Calculations on interstitial H near the interface of Al2O3 on In0.5Ga0.5As(110) (0.1 Å into the amorphous Al2O3 from interface 2, the lower (110) face of In0.5Ga0.5As against Al2O3, bonded to 1 As at charge +1, bonded to 1 As at charge -1) with TASK (remark: one site in one model; shallow levels aren't counted) yield a stable charge with the Fermi level at the VBM of In0.5Ga0.5As of 1 e and a stable charge with the Fermi level at the CBM of In0.5Ga0.5As of -1 e.